DFT results

compound, case, method, remark, result
"RuCp2 adsorbed on hydroxylated α-Al2O3(0001), with 5.1 terminal OH and 5.1 bridging OH per nm²", "coverage 0.73 per nm², intact", r²SCAN+rVV10, a bond of the surface opens, "surface distortion energy 0.26 eV; adsorbate deformation energy 0.06 eV; interaction term of the adsorption energy, with adsorbate and surface in their deformed geometries -1.31 eV; nonlocal correlation contribution to the adsorption energy (dispersion) -0.45 eV"
the reaction BF3* → BF2* + F* on Pt(111), -, optB88-vdW//rev-vdW-DF2, the same calculation in rev-vdW-DF2 missed its lab check, Ea from the adsorbed reactant 1.44 eV; transition-state energy referenced to the vapor-phase reactant 1.17 eV
amorphous In2O3, "O atom (bonded to 4 In; 3.35 Å from the defect) at an O vacancy holding two H (charge 0; as two H on metals; the missing O was bonded to 4 In; nearest metals In at 2.1 Å, In at 2.2 Å, In at 2.4 Å, In at 2.9 Å and In at 3.9 Å)", r2SCAN, "such values missed their lab check; a learned potential made the glass; the sign means little, as η is near 1", ¹⁷O C_Q 2.25 MHz; electric field gradient asymmetry parameter 0.96
polar orthorhombic (Pca21) Hf0.5Zr0.5O2 with Sn on 6.25% of the cation sites, "(111) film at +2% biaxial strain, one quasi-random Hf15Zr15Sn2O64 cell, lowest unconstrained path found for polarization reversal in 32 formula units", LDA, not checked against measurements, barrier height for polarization switching 35.6 meV per formula unit